{"formula": "rhombohedral AgInPt3O8", "sg": "R3m, no. 160", "xc": "PBE", "remark": "doubtful: it includes the strain energy of another functional's geometry", "E_form [eV atom⁻¹]": -0.6}
{"formula": "monoclinic CdSnO3", "sg": "C2/m, no. 12", "xc": "MACE-MPA-0 (machine-learned potential)", "remark": "without LO-TO splitting", "highest optical phonon frequency at Γ [cm^-1]": 623}
{"formula": "trigonal Sc5InN6", "sg": "P-3m1, no. 164", "xc": "PBEsol", "remark": "doubtful: the gap is so narrow that the bands may be inverted", "direction-averaged hole mass mh (harmonic mean) [m₀]": 0.377}
{"formula": "Zn6MoWN8", "sg": "Pm", "case": "+1.5% biaxial strain in the (010) plane, other dimensions held", "xc": "r2SCAN", "me* [m₀]": 1.54}
{"formula": "orthorhombic BaTiO3", "xc": "PBE0", "theoretical bandgap [eV]": 4.2, "measured": "BaTiO3 (tetragonal, P4mm): band gap = 3.3 eV"}
{"formula": "monoclinic ZrGeSiO6", "sg": "P2, no. 3", "xc": "MACE-MPA-0 (machine-learned potential)", "remark": "without LO-TO splitting", "highest optical phonon frequency at Γ [cm^-1]": 979}
{"formula": "monoclinic ordered Si0.375Ge0.625", "sg": "Pm, no. 6", "xc": "PET-OMAD-S (machine-learned potential)", "cell volume per atom [A^3/atom]": 22}
{"formula": "FeNi2Cl6", "case": "sheet", "xc": "PBEsol", "nearest-neighbor distance averaged over all atoms [Å]": 2.370, "thickness between the outermost atoms [Å]": 2.748, "lattice parameter along the a axis [Å]": 3.424, "lattice parameter b [Å]": 17.90, "average Fe-site bond length (6 nearest neighbors) [Å]": 2.423}
{"formula": "tetragonal Ag2CuAl9", "sg": "P4/mmm, no. 123", "case": "+2.4% biaxial strain in the (001) plane", "xc": "EAM (force field)", "energy difference ΔE with respect to the unstrained lattice [meV per atom]": 5.672, "mean in-plane stress σ∥ (positive = tensile) [GPa]": 2.124}
{"formula": "B2NAs", "sg": "R3m", "xc": "PET-MAD-S 1.6 (machine-learned potential)", "E_form [eV atom⁻¹]": 0.1}
{"formula": "GeS", "case": "2D sheet, -3% biaxial strain in its plane", "xc": "PBE", "lowest zone-center optical phonon frequency (negative if imaginary) [cm^-1]": 79.47}
{"formula": "tetragonal ordered ZrGe0.5Si0.5O4", "sg": "I-4, no. 82", "case": "-1.6% uniaxial strain along [100]", "xc": "PET-OMat-S (machine-learned potential)", "cell volume per atom [A^3/atom]": 10}
{"formula": "AlSb", "sg": "F-43m", "xc": "PBE", "G_VRH [GPa]": 28.76, "Young's modulus (Voigt–Reuss–Hill average) [GPa]": 72.27, "c11 [GPa]": 76.50, "c12 [GPa]": 35.93, "c44 [GPa]": 36.34, "measured": "shear modulus = 31.1 GPa (zincblende, isotropic polycrystal average), Young's modulus = 83 GPa (polycrystal, 298 K), C11 = 87.7 GPa (single crystal, 300 K), C12 = 44.27 GPa (single crystal, 300 K), C44 = 40.7 GPa (cubic)"}
{"formula": "CsCl-type CoHf", "xc": "SCAN", "density of states N(E) averaged over approximately EF ± 0.2 eV [states/eV per atom]": 0.383, "average Fermi velocity [10⁵ m/s]": 6.041, "degree of spin polarisation around EF [%]": 50.73, "maximum local spin moment [Bohr magnetons]": 1.421}
{"formula": "trigonal ordered Cd0.5Zn0.5S", "sg": "P3m1, no. 156", "xc": "PET-MAD-S 1.6 (machine-learned potential)", "cell volume per atom [A^3/atom]": 22}
{"formula": "WCrO6", "sg": "P4/mmm", "case": "-2% biaxial strain in the (001) plane", "xc": "PBEsol+U", "net spin moment [μ_B/atom]": 0.0}
{"formula": "NiI2", "case": "sheet", "xc": "r2SCAN", "net spin moment [μ_B/atom]": 0.7}
{"formula": "HfZr3O8", "sg": "P-42m", "xc": "LDA", "me* [m₀]": 0.79}
{"formula": "orthorhombic CaZn2PSb", "sg": "Pmmm, no. 47", "xc": "PET-MAD-S 1.6 (machine-learned potential)", "E_form [eV atom⁻¹]": -0.5}
{"formula": "monoclinic ordered MgTe0.25Se0.25S0.5", "sg": "Cm, no. 8", "xc": "SevenNet-l3i5 (machine-learned potential)", "bulk elastic modulus [GPa]": 44}
{"formula": "V2AlC MAX phase", "sg": "P63/mmc", "xc": "MS2", "cell volume per atom [A^3/atom]": 12}
{"formula": "CaAgGaSb2", "sg": "P3m1", "case": "-2% biaxial strain in the (0001) plane", "xc": "PBEsol", "strain along the (0001) plane normal [%]": 1.853}
{"formula": "trigonal ordered Si0.5Ge0.5", "sg": "P-3m1, no. 164", "xc": "GFN1-xTB (tight binding)", "lowest zone-center optical phonon frequency (negative if imaginary) [cm^-1]": 41.85}
{"formula": "orthorhombic ordered Hf0.5Zr0.5SiO4", "sg": "Immm, no. 71", "xc": "r2SCAN", "me* [m₀]": 0.60}
{"formula": "rhombohedral ordered Sc0.8Al0.1Ga0.1N", "sg": "R-3m, no. 166", "xc": "PBE", "remark": "doubtful: the gap is so narrow that the bands may be inverted", "me* [m₀]": 0.29}
{"formula": "trigonal ordered CuAl0.5Ga0.5O2", "sg": "P-31m, no. 162", "xc": "PBEsol", "ΔE vs. P-3m1 order [meV per atom]": -2.747}
{"formula": "trigonal ordered Sn0.8Ge0.2Se2", "sg": "P-3m1, no. 164", "xc": "MACE-MPA-0+D3(BJ) (machine-learned potential)", "cell volume per atom [A^3/atom]": 25}
{"formula": "trigonal S", "sg": "P3121, no. 152", "xc": "LDA", "bulk elastic modulus [GPa]": 24, "measured": "S (orthorhombic, Fddd): bulk modulus = 7.61 GPa"}
{"formula": "rhombohedral ZrW3TiC5", "sg": "R3m, no. 160", "case": "-2.4% biaxial strain in the (0001) plane", "xc": "SevenNet-0 (machine-learned potential)", "cell volume per atom [A^3/atom]": 11}
{"formula": "C", "sg": "P43212", "xc": "PBEsol", "crystallographic density Dx [g/cm3]": 3.591, "nearest-neighbor distance averaged over all atoms [Å]": 1.566, "lattice parameter along the a axis [Å]": 3.785, "c-axis lattice parameter [Å]": 4.652, "shortest distance between carbon and a neighbouring atom [Å]": 1.566, "measured": "C (phase not stated): density = 3.51 g/cm³"}
{"formula": "orthorhombic NbWAl6", "sg": "Cmmm, no. 65", "xc": "PBEsol", "bulk elastic modulus [GPa]": 144}
{"formula": "BaTiTe2H2", "sg": "Pmm2", "case": "+2.25% biaxial strain in the (100) plane", "xc": "HSE03", "theoretical bandgap [eV]": 0.3}